{"compound": "monoclinic HfZrSe2Te2", "space_group": "P2/m, no. 10", "method": "HSE06+D3(BJ)", "calculated band gap [eV]": 0.0}
{"compound": "Hf2SiPTe2", "space_group": "P-4m2", "method": "rVV10", "elastic constant C33 [GPa]": 52.60, "elastic constant C44 [GPa]": 17.63, "Poisson's ratio (Hill average)": 0.236}
{"compound": "rhombohedral CaHgO2", "space_group": "R-3m, no. 166", "method": "PET-OMAD-S (machine-learned potential)", "shear modulus (Hill average) [GPa]": 27.68, "Young's modulus (Hill average) [GPa]": 73.86, "elastic constant C11 [GPa]": 98.45, "elastic constant C12 [GPa]": 36.62, "elastic constant C13 [GPa]": 52.48, "elastic constant C33 [GPa]": 256.9}
{"compound": "monoclinic CaCdAl8O14", "space_group": "C2, no. 5", "method": "r²SCAN+D3(BJ)", "mean electronic relative permittivity": 2.777, "long-wavelength refractive index (mean over directions)": 1.666}
{"compound": "monoclinic Cu4Fe2SiGeS8", "space_group": "Pm, no. 6", "method": "AM05", "largest spin moment on one atom [μB]": 3.207}
{"compound": "GaAs", "system": "(110) plane strained biaxially by +2%, remaining dimensions unchanged", "lab value": "unstrained GaAs (F-43m): band gap 1.42 eV (300 K, bulk)", "method": "r2SCAN", "calculated band gap [eV]": 0.5}
{"compound": "orthorhombic ZrVB4", "space_group": "Immm, no. 71", "method": "PET-OMat-S (machine-learned potential)", "lowest optical phonon at the zone centre (negative if imaginary) [cm⁻¹]": 225.7}
{"compound": "Sc3Pt2Al", "space_group": "Immm", "system": "-1% biaxial strain in the (001) plane", "method": "PBEsol", "lowest optical phonon at the zone centre (negative if imaginary) [cm⁻¹]": 59.75}
{"compound": "rhombohedral MoS2", "system": "[11-20] axis strained uniaxially by +1.5%", "method": "BEEF-vdW", "energy relative to the unstrained cell [meV/atom]": 2.263, "uniaxial stress, positive in tension [GPa]": 2.580}
{"compound": "BaCaZn", "space_group": "P4/mmm", "method": "LDA", "energy of formation [eV/atom]": -0.1}
{"compound": "LiLaAg2", "space_group": "R-3m", "method": "PBEsol", "lowest optical phonon at the zone centre (negative if imaginary) [cm⁻¹]": 94.29}
{"compound": "NaGaSe2", "space_group": "R-3m", "method": "HSE03", "calculated smallest direct gap [eV]": 1.526}